DFT results

1. ordered Hf0.5Ti0.5O2 in I41md: DFT (PBEsol) hole effective mass (harmonic mean over directions) 2.173 m_e